Computed values

Q: What does HSE03 give for the lanthanum iron selenide LaFeSe3 (space group Pm-3m)?
A: The largest local magnetic moment (spin contribution) is 3.761 μB.

Task: estimate the GGA-PBE result for the barium calcium titanium oxide BaCaTi2O6 (space group Fm-3m) (same cell size and shape as BaSrTi2O6).
Answer: calculated E_gap 1.74 eV